Simulation summary

H abstraction from adsorbed AlH$_{2}$(N(CH$_{3}$)$_{3}$), giving AlH(N(CH$_{3}$)$_{3}$)* + H*, on Al-terminated Al$_{3}$Ti(110) was studied in harmonic transition-state theory on RPBE//rev-vdW-DF2, where its log10 k$_{f}$(200 °C) in s⁻¹ equals 8.3, its log10 k$_{f}$(300 °C) in s⁻¹ equals 9.2, its log10 k$_{f}$(400 °C) in s⁻¹ equals 9.8 and its log10 of the reverse reaction rate per site in s⁻¹ at unit coverages and 300 °C equals 10.9.

the reaction CH3CNHCH2* → CH3CNHCH* + H* on Ru(0001) was studied in harmonic transition-state theory on rev-vdW-DF2 (remark: this method missed its lab check on barriers), where its log10 k$_{f}$(200 °C) in s⁻¹ equals 10.4, its log10 k$_{f}$(300 °C) in s⁻¹ equals 11.1, its log10 k$_{f}$(400 °C) in s⁻¹ equals 11.5 and its log10 of the reverse reaction rate per site in s⁻¹ at unit coverages and 300 °C equals 7.6.

the decomposition of surface-bound CCHCH$_{2}$CHCCHCH$_{2}$CO to surface-bound CCHCH$_{2}$CHCCCH$_{2}$CO and hydrogen adatom on Ir(111) was studied in harmonic transition-state theory on optB88-vdW//rev-vdW-DF2 (remark: the same calculation in rev-vdW-DF2 missed its lab check on barriers), where its log10 k$_{f}$(200 °C) in s⁻¹ equals 7.4, its log10 k$_{f}$(300 °C) in s⁻¹ equals 8.5, its log10 k$_{f}$(400 °C) in s⁻¹ equals 9.3 and its log10 of the reverse reaction rate per site in s⁻¹ at unit coverages and 300 °C equals 6.4.

the reaction OH* → H* + O* on Si-terminated ZrSi2(021) (axes c < a < b) was studied in harmonic transition-state theory on r²SCAN+rVV10//rev-vdW-DF2 (remark: the same calculation in rev-vdW-DF2 missed its lab check on barriers), where its log10 k$_{f}$(200 °C) in s⁻¹ equals 1.5, its log10 k$_{f}$(300 °C) in s⁻¹ equals 3.5, its log10 k$_{f}$(400 °C) in s⁻¹ equals 4.9 and its log10 of the reverse reaction rate per site in s⁻¹ at unit coverages and 300 °C equals -1.9.

the reaction BHF2* → BHF* + F* on W(110) was studied in harmonic transition-state theory on r²SCAN+rVV10//rev-vdW-DF2 (remark: the same calculation in rev-vdW-DF2 missed its lab check on barriers), where its log10 k$_{f}$(200 °C) in s⁻¹ equals 9.4, its log10 k$_{f}$(300 °C) in s⁻¹ equals 10.0, its log10 k$_{f}$(400 °C) in s⁻¹ equals 10.5, its log10 of the reverse reaction rate per site in s⁻¹ at unit coverages and 300 °C equals 6.2 and its reactive sticking coefficient at 300 °C (log10) equals 0.0.

Within harmonic transition-state theory on rev-vdW-DF2, the elementary step HCHO* → HCO* + H* on the Al-terminated (110) surface of γ-TiAl (remark: this method missed its lab check on barriers) is found to have a log10 k$_{f}$(200 °C) in s⁻¹ of 6.5, a log10 k$_{f}$(300 °C) in s⁻¹ of 7.7, a log10 k$_{f}$(400 °C) in s⁻¹ of 8.5, a log10 of the reverse reaction rate per site in s⁻¹ at unit coverages and 300 °C of 6.5 and a reactive sticking coefficient at 300 °C (log10) of 0.0.

Within harmonic transition-state theory on optB88-vdW//rev-vdW-DF2, the reaction Ni(CH2CHCH2)(Cp)* → Ni(CH2CHCH2)* + (Cp)* on Al/Ni-terminated NiAl(110) (remark: the same calculation in rev-vdW-DF2 missed its lab check on barriers; the saddle is mainly another motion than the bond's breaking) is found to have a log10 k$_{f}$(200 °C) in s⁻¹ of -0.1, a log10 k$_{f}$(300 °C) in s⁻¹ of 2.0, a log10 k$_{f}$(400 °C) in s⁻¹ of 3.6, a log10 of the reverse reaction rate per site in s⁻¹ at unit coverages and 300 °C of -3.8 and a reactive sticking coefficient at 300 °C (log10) of -8.9.

Within harmonic transition-state theory on r²SCAN+rVV10//rev-vdW-DF2, NH* + * → H* + N* on Mo(321), with * a surface site (remark: the same calculation in rev-vdW-DF2 missed its lab check on barriers) is found to have a log10 k$_{f}$(200 °C) in s⁻¹ of 3.4, a log10 k$_{f}$(300 °C) in s⁻¹ of 5.1, a log10 k$_{f}$(400 °C) in s⁻¹ of 6.3 and a log10 of the reverse reaction rate per site in s⁻¹ at unit coverages and 300 °C of 1.4.

Within harmonic transition-state theory on RPBE//rev-vdW-DF2, the reaction SiCl2F* → SiCl2* + F* on Si-terminated Mo5Si3(110) is found to have a log10 k$_{f}$(200 °C) in s⁻¹ of 8.2, a log10 k$_{f}$(300 °C) in s⁻¹ of 9.1, a log10 k$_{f}$(400 °C) in s⁻¹ of 9.6 and a log10 of the reverse reaction rate per site in s⁻¹ at unit coverages and 300 °C of 7.2.

cyclo[CH(SiCl$_{2}$)CHCHCHCH]* -> cyclo[CH(SiCl)CHCHCHCH]* + Cl* on Si-terminated NbSi$_{2}$(10$\bar{1}$2) was studied in harmonic transition-state theory on rev-vdW-DF2 (remark: this method missed its lab check on barriers), where its log10 k$_{f}$(200 °C) in s⁻¹ equals 11.7, its log10 k$_{f}$(300 °C) in s⁻¹ equals 11.9, its log10 k$_{f}$(400 °C) in s⁻¹ equals 12.0 and its log10 of the reverse reaction rate per site in s⁻¹ at unit coverages and 300 °C equals 8.9.

the reaction Co(acac)2* + H* → Co(acac)* + Hacac* on Co/Si-terminated CoSi(100) (Hacac: acetylacetone (enol), acac: acetylacetonate) was studied in harmonic transition-state theory on optB88-vdW//rev-vdW-DF2 (remark: the same calculation in rev-vdW-DF2 missed its lab check on barriers; DFT didn't follow the whole path), where its log₁₀(k$_{1}$/s⁻¹), forward step, per site with θ = 1 for each adsorbed reactant, T = 200 °C equals -1.0, its log₁₀(k$_{1}$/s⁻¹), forward step, per site with θ = 1 for each adsorbed reactant, T = 300 °C equals 1.7, its log₁₀(k$_{1}$/s⁻¹), forward step, per site with θ = 1 for each adsorbed reactant, T = 400 °C equals 3.6 and its log10 of the reverse reaction rate per site in s⁻¹ at unit coverages and 300 °C equals 2.1.

the reaction Mo(NH)Cl3* → MoNCl3* + H* on Mo/N-terminated β-Mo2N(001) was studied in harmonic transition-state theory on RPBE//rev-vdW-DF2 (remark: the program warned about an electronic state), where its log10 k$_{f}$(200 °C) in s⁻¹ equals 3.4, its log10 k$_{f}$(300 °C) in s⁻¹ equals 5.1 and its log10 k$_{f}$(400 °C) in s⁻¹ equals 6.3.

Within harmonic transition-state theory on r²SCAN+rVV10//rev-vdW-DF2, the decomposition of surface-bound CH$_{3}$C(O)$_{2}$N to surface-bound CH$_{3}$C(O)N and oxygen adatom on Cu(111) (remark: the same calculation in rev-vdW-DF2 missed its lab check on barriers) is found to have a log10 k$_{f}$(200 °C) in s⁻¹ of 12.2, a log10 k$_{f}$(300 °C) in s⁻¹ of 12.4, a log10 k$_{f}$(400 °C) in s⁻¹ of 12.5 and a log10 of the reverse reaction rate per site in s⁻¹ at unit coverages and 300 °C of -0.6.

Within harmonic transition-state theory on optB88-vdW//rev-vdW-DF2, the reaction HCN* → CH* + N* on Si-terminated tetragonal MoSi2(112) precovered with 16.9 Si per nm² (1.24 nm² cell) (remark: the same calculation in rev-vdW-DF2 missed its lab check on clean surfaces' barriers; the surface itself rearranges; the layer rearranges into a lower form than its reference; the layer has a lower arrangement that the search missed; the barrier may be too high, as the path starts above the reactants' lowest state; counts from the reactant's rearranged layer; the top may be too high, as its layer is in a higher form than the reactant's) is found to have a log10 k$_{f}$(200 °C) in s⁻¹ of 0.9, a log10 k$_{f}$(300 °C) in s⁻¹ of 2.9, a log10 k$_{f}$(400 °C) in s⁻¹ of 4.4 and a log10 of the reverse reaction rate per site in s⁻¹ at unit coverages and 300 °C of -0.6.

Within harmonic transition-state theory on rev-vdW-DF2, the surface step SiCl2CH3(ads) → SiClCH3(ads) + Cl(ads) on CsCl-structured RuSi(110) with mixed Ru/Si termination (remark: this method missed its lab check on barriers) is found to have a log10 k$_{f}$(200 °C) in s⁻¹ of 5.5, a log10 k$_{f}$(300 °C) in s⁻¹ of 6.8, a log10 k$_{f}$(400 °C) in s⁻¹ of 7.7 and a log10 of the reverse reaction rate per site in s⁻¹ at unit coverages and 300 °C of 10.1.

CCC_ads → C2_ads + C$_{ads}$ on Ni$_{2}$Si(100) (δ phase, Ni surface termination, Miller indices for b < a < c) was studied in harmonic transition-state theory on RPBE//rev-vdW-DF2 (remark: the surface itself rearranges), where its log10 k$_{f}$(200 °C) in s⁻¹ equals -2.8, its log10 k$_{f}$(300 °C) in s⁻¹ equals 0.0, its log10 k$_{f}$(400 °C) in s⁻¹ equals 1.9 and its log10 of the reverse reaction rate per site in s⁻¹ at unit coverages and 300 °C equals 1.1.

Within harmonic transition-state theory on r²SCAN+rVV10//rev-vdW-DF2, F–H bond cleavage in adsorbed HF, leaving F* and H*, on Mo$_{3}$Si(110) with Si termination (remark: the same calculation in rev-vdW-DF2 missed its lab check on barriers) is found to have a log10 k$_{f}$(200 °C) in s⁻¹ of 8.7, a log10 k$_{f}$(300 °C) in s⁻¹ of 9.2, a log10 k$_{f}$(400 °C) in s⁻¹ of 9.6, a log10 of the reverse reaction rate per site in s⁻¹ at unit coverages and 300 °C of 0.8 and a reactive sticking coefficient at 300 °C (log10) of -2.3.

the dissociation of adsorbed CH$_{3}$CH$_{2}$CH$_{2}$CH$_{2}$ into adsorbed CH$_{3}$CH$_{2}$CH$_{2}$CH and H on the Ni/Si-terminated NiSi(111) surface was studied in harmonic transition-state theory on r²SCAN+rVV10//rev-vdW-DF2 (remark: the same calculation in rev-vdW-DF2 missed its lab check on barriers; the barrier may be too low, as DFT didn't follow the whole path), where its log10 k$_{f}$(200 °C) in s⁻¹ equals -0.7, its log10 k$_{f}$(300 °C) in s⁻¹ equals 1.7, its log10 k$_{f}$(400 °C) in s⁻¹ equals 3.3 and its log10 of the reverse reaction rate per site in s⁻¹ at unit coverages and 300 °C equals 1.4.

Within harmonic transition-state theory on rev-vdW-DF2, the elementary step cyclo[CH$_{2}$CH$_{2}$CH$_{2}$CHCH$_{2}$CH$_{2}$CHCH]* → 1,5-COD* + H* over Rh(111) (cod: 1,5-cyclooctadiene) (remark: this method missed its lab check on barriers) is found to have a log10 k$_{f}$(200 °C) in s⁻¹ of 8.3, a log10 k$_{f}$(300 °C) in s⁻¹ of 9.2, a log10 k$_{f}$(400 °C) in s⁻¹ of 9.8 and a log10 of the reverse reaction rate per site in s⁻¹ at unit coverages and 300 °C of 5.5.

the reaction NHNH* → NHN* + H* on N-terminated ε-TaN(10-11) was studied in harmonic transition-state theory on rev-vdW-DF2 (remark: this method missed its lab check on barriers), where its log10 k$_{f}$(200 °C) in s⁻¹ equals 1.0, its log10 k$_{f}$(300 °C) in s⁻¹ equals 3.1, its log10 k$_{f}$(400 °C) in s⁻¹ equals 4.6, its log10 of the reverse reaction rate per site in s⁻¹ at unit coverages and 300 °C equals -1.3 and its reactive sticking coefficient at 300 °C (log10) equals 0.0.

CH$_{2}$NH_ad → CHNH_ad + H_ad on IrSi (011) (Si-terminated, axes b < a < c) was studied in harmonic transition-state theory on RPBE//rev-vdW-DF2, where its log10 k$_{f}$(200 °C) in s⁻¹ equals 9.7, its log10 k$_{f}$(300 °C) in s⁻¹ equals 10.3, its log10 k$_{f}$(400 °C) in s⁻¹ equals 10.8, its log10 of the reverse reaction rate per site in s⁻¹ at unit coverages and 300 °C equals 7.4 and its reactive sticking coefficient at 300 °C (log10) equals -0.3.

Within harmonic transition-state theory on r²SCAN+rVV10//rev-vdW-DF2, H loss from adsorbed SiHN(C(CH$_{3}$)(NCH(CH$_{3}$)$_{2}$))(CH(CH$_{3}$)$_{2}$) to give SiN(C(CH$_{3}$)(NCH(CH$_{3}$)$_{2}$))(CH(CH$_{3}$)$_{2}$)* and H* on the Si termination of CoSi$_{2}$(111) (remark: the same calculation in rev-vdW-DF2 missed its lab check on barriers) is found to have a log10 k$_{f}$(200 °C) in s⁻¹ of 4.2, a log10 k$_{f}$(300 °C) in s⁻¹ of 5.7, a log10 k$_{f}$(400 °C) in s⁻¹ of 6.8 and a log10 of the reverse reaction rate per site in s⁻¹ at unit coverages and 300 °C of -1.6.

the reaction Co(Me-amd)2* → Co(CH3NC(CH3)NCH2)(Me-amd)* + H* on Al/Co-terminated CoAl(110) (Me-amd: N,N'-dimethylacetamidinate) was studied in harmonic transition-state theory on rev-vdW-DF2 (remark: this method missed its lab check on barriers), where its log10 k$_{f}$(200 °C) in s⁻¹ equals 8.0, its log10 k$_{f}$(300 °C) in s⁻¹ equals 8.8, its log10 k$_{f}$(400 °C) in s⁻¹ equals 9.3, its log10 of the reverse reaction rate per site in s⁻¹ at unit coverages and 300 °C equals 3.5 and its reactive sticking coefficient at 300 °C (log10) equals 0.0.

Within harmonic transition-state theory on optB88-vdW//rev-vdW-DF2, the reaction CNH2* → CNH* + H* on Al/Ir-terminated IrAl(110) (remark: the same calculation in rev-vdW-DF2 missed its lab check on barriers) is found to have a log10 k$_{f}$(200 °C) in s⁻¹ of 1.2, a log10 k$_{f}$(300 °C) in s⁻¹ of 3.3, a log10 k$_{f}$(400 °C) in s⁻¹ of 4.7 and a log10 of the reverse reaction rate per site in s⁻¹ at unit coverages and 300 °C of -1.2.